{"compound": "Fe5Pt2Pd2Ni", "space_group": "P4mm", "system": "(110) surface, 3.7 Å film", "method": "hybrid DFT (HSE06)", "density of states within about 0.2 eV of the Fermi energy [states/eV per atom]": 0.311, "spin polarisation of the electronic states near the Fermi level [%]": -34.40, "highest spin moment of any atom [μ_B]": 3.563}
{"compound": "magnesium yttrium platinum silicide (Mg3Y3PtSi2)", "space_group": "P-62m", "method": "HISS+SOC", "density of states within about 0.2 eV of the Fermi energy [states/eV per atom]": 0.203}